β-Si$_3$N$_4$(0001) covered with NH$_2$ (6.0 nm⁻²) and NH (6.0 nm⁻²), those unreacted N-H bonds that were held in place (17 per cell) around the step N-H* + N-HfCl3* → (N)2HfCl2* + HCl (earlier: HfCl4 binds at N-H and loses Cl as HCl), cell area 1.5 nm² by finite-field PBEsol (remark: not checked against measurements; another conformer than in r2SCAN+rVV10; each bond is taken as a local mode) -> total stretching-mode intensity I$_{IR}$ before the reaction step (surface-normal field) 127 km/mol
SiO$_2$(101) (α-cristobalite, 4.9 single silanols/nm²), those unreacted O-H bonds that were held in place (2 per cell) around the step Ge-O-H* + HfCl4 → Ge-O-HfCl3* + HCl (earlier: GeCl4 binds at O-H and loses Cl as HCl, then H2O replaces the grafted group's Cl with OH, releasing HCl (three times)), cell area 1.6 nm² by finite-field PBEsol (remark: not checked against measurements; each bond is taken as a local mode) -> total stretching-mode intensity I$_{IR}$ before the reaction step (surface-normal field) 22 km/mol